First-principles data

| Formula | System | Method | Remark | Result |
|---|---|---|---|---|
| amino-functionalized HfO$_2$(001) (monoclinic phase, μ-NH$_2$ coverage 3.8/nm², μ-OH coverage 3.8/nm²) | reaction O-H* + HfCl4 → O-HfCl3* + HCl at a full inhibitor layer of aniline (bound by aniline + NH2* → C6H6N* + NH3; 3.8 per nm²), at a gas pressure of 10 Pa, in a 1.06 nm² simulation cell | transition-state theory on HSE06-D3(BJ)//r2SCAN+rVV10 | not checked against measurements; from a constrained structure, not a true saddle; the slab has a lower form; the true top may be higher; with estimated vibrations | lg(k/s⁻¹) for the reaction starting from the adsorbed state, 250 °C -8.9 |
| clean Ru(0001) | reaction [C5H6O2]H* + CoCp2 → [C5H6O2]Co(C5H5)* + CpH (CoCp2 = bis(cyclopentadienyl)cobalt) at a full inhibitor layer of acetylacetone (enol) (bound by Hacac → C5H7O2* + ½ H2; 2.5 per nm²), less one molecule per cell,, at a gas pressure of 10 Pa, in a 1.57 nm² simulation cell | transition-state theory on optB88-vdW//r2SCAN+rVV10 | not checked against measurements; a structure isn't fully relaxed; from a constrained structure, not a true saddle; with estimated vibrations | lg(k/s⁻¹) for the reaction starting from the adsorbed state, 250 °C -14.6 |
| amorphous Al$_2$O$_3$ with 7.2 OH/nm² | reaction [C6H6N]* + GaCl3 → Cl* + [C6H6N]GaCl2 at a full inhibitor layer of aniline (bound by aniline + OH* → C6H6N* + H2O; 4.5 per nm²), at a gas pressure of 10 Pa, in a 1.11 nm² simulation cell | transition-state theory on optB88-vdW//r2SCAN+rVV10 | not checked against measurements; an unconfirmed saddle; one patch of a glass that a learned potential made; the slab has a lower form; with estimated vibrations | lg(k/s⁻¹) for the reaction starting from the adsorbed state, 250 °C -3.6 |
| methylated amorphous SiO2 (a model of SiOCH), with 2.8 Si-CH3 and 1.4 OH per nm², carrying the product of O-H* + CoCp2 → O-Co(C5H5)* + CpH | reaction Co(C5H5)* + H2 → CoH(C5H5)* + H* (with that H on an atom that held the fragment), at a gas pressure of 10 Pa, in a 1.45 nm² simulation cell | transition-state theory on HSE06-D3(BJ)//r2SCAN+rVV10 | not checked against measurements; a spin crossing wasn't calculated; one patch of a glass that a learned potential made; the precursor's own reaction is doubtful; the slab may have a lower form; with estimated vibrations | lg(k/s⁻¹) for the reaction starting from the adsorbed state, 250 °C 6.7 |
| TiN (100), bare | reaction [C4H9S]* + MoO2Br2 → Br* + [C4H9S]MoO2Br* at a full inhibitor layer of butanethiol (bound by BuSH → C4H9S* + ½ H2; 5.6 per nm²), less one molecule per cell,, at a gas pressure of 10 Pa, in a 1.78 nm² simulation cell | transition-state theory on optB88-vdW//r2SCAN+rVV10 | not checked against measurements; a higher saddle may lie on the way; from a constrained structure, not a true saddle; its electronic state is in doubt; the reference layer relaxed to a lower form; the top is only an upper limit; the top may be a constrained point on the way into the layer; the top of the way in, as none of the reaction's own was located; with estimated vibrations | lg(k/s⁻¹) for the reaction starting from the adsorbed state, 400 °C 6.4; log10 of the forward rate per site in s⁻¹ at 400 °C, ignoring the reverse reaction -3.3 |
| clean Cu(111) | reaction Ru(dmpd)2 → Ru(dmpd)* + dmpd* (Ru(dmpd)2 = bis(2,4-dimethylpentadienyl)ruthenium) at a full inhibitor layer of butanethiol (bound by BuSH → C4H9S* + ½ H2; 6.1 per nm²), less one molecule per cell,, at a gas pressure of 10 Pa, in a 1.48 nm² simulation cell | transition-state theory on rev-vdW-DF2//r2SCAN+rVV10 | not checked against measurements; a surface atom is drawn up, over an unknown barrier; from a constrained structure, not a true saddle; its electronic state is in doubt; with estimated vibrations | lg(k/s⁻¹) for the reaction starting from the adsorbed state, 250 °C -33.1 |
| NiSi(010) (bare, space group Pnma, shortest axis b) | reaction MoCl5 → MoCl4* + Cl* at a full inhibitor layer of butanethiol (bound by BuSH → C4H9S* + H*; 4.4 per nm²), at a gas pressure of 10 Pa, in a 1.13 nm² simulation cell | transition-state theory on optB88-vdW//r2SCAN+rVV10 | not checked against measurements; each molecule is taken to wait as the bound ion; the adsorbed precursor is ionized, so this holds only at about one per cell; the slab has a lower form; with estimated vibrations | lg(k/s⁻¹) for the reaction starting from the adsorbed state, 400 °C -0.4 |
| native-oxide model for ruthenium consisting of a disordered RuO$_2$ layer on Ru(0001) with 3.8 OH per square nanometre | reaction Ru(chd)(CO)3 → Ru(CO)3* + chd* (Ru(chd)(CO)3 = tricarbonyl(1,3-cyclohexadiene)ruthenium), at a gas pressure of 10 Pa, in a 1.57 nm² simulation cell | transition-state theory on rev-vdW-DF2//r2SCAN+rVV10 | this method missed its lab check on sticking probabilities; a lower, reacted state exists; its electronic state is in doubt; one patch of a glass that a learned potential made; the saddle may be that of another motion; with estimated vibrations | lg(k/s⁻¹) for the reaction starting from the adsorbed state, 250 °C -4.3 |
| clean W(110) | reaction [C2H3O2]* + Hf(MeCp)2Me2 → Me* + [C2H3O2]Hf(MeCp)2Me* (Hf(MeCp)2Me2 = dimethylbis(methylcyclopentadienyl)hafnium) at a full inhibitor layer of acetic acid (bound by AcOH → C2H3O2* + ½ H2; 7.4 per nm²), at a gas pressure of 10 Pa, in a 1.48 nm² simulation cell | transition-state theory on rev-vdW-DF2//r2SCAN+rVV10 | not checked against measurements; from a constrained structure, not a true saddle; its electronic state is in doubt; with estimated vibrations | lg(k/s⁻¹) for the reaction starting from the adsorbed state, 250 °C -54.9 |
| amorphous Si$_3$N$_4$ with 4.3×10¹⁴ cm⁻² NH$_2$ and 4.3×10¹⁴ cm⁻² NH | reaction N-H* + Ir(MeCp)(chd) → N-Ir(MeCp)(chd·H)* (Ir(MeCp)(chd) = (1,3-cyclohexadiene)(methylcyclopentadienyl)iridium), at a gas pressure of 10 Pa, in a 1.16 nm² simulation cell | transition-state theory on ωB97M-V//r2SCAN+rVV10 | r2SCAN+rVV10 missed its lab check on sticking probabilities; its edge-sharing tetrahedra may be unusually reactive; one patch of a glass that a learned potential made; the saddle may be that of another motion; the slab has a lower form; with estimated vibrations | lg(k/s⁻¹) for the reaction starting from the adsorbed state, 250 °C -9.2 |
| hydroxylated ZrO$_2$(-111) in the monoclinic phase, with 4.5 bridging OH/nm² | reaction O-H* + MoO2Cl2 → O-MoO2Cl* + HCl at a full inhibitor layer of (dimethylamino)trimethylsilane (bound by SiMe3(NMe2) + H* → SiC3H9* + C2H7N; 3.0 per nm²), at a gas pressure of 10 Pa, in a 1.33 nm² simulation cell | transition-state theory on optB88-vdW//r2SCAN+rVV10 | not checked against measurements; from a constrained structure, not a true saddle; the top may be a constrained point on the way into the layer; with estimated vibrations | lg(k/s⁻¹) for the reaction starting from the adsorbed state, 400 °C 2.0 |
| bare C54-TiSi$_2$(001) slab | reaction [C6H6N]* + MoCl5 → Cl* + [C6H6N]MoCl4 at a full inhibitor layer of aniline (bound by aniline → C6H6N* + H*; 4.5 per nm²), at a gas pressure of 10 Pa, in a 1.57 nm² simulation cell | transition-state theory on rev-vdW-DF2//r2SCAN+rVV10 | not checked against measurements; from a constrained structure, not a true saddle; the adsorbed precursor is ionized, so this holds only at about one per cell; the slab has a lower form; with estimated vibrations | lg(k/s⁻¹) for the reaction starting from the adsorbed state, 400 °C -4.7 |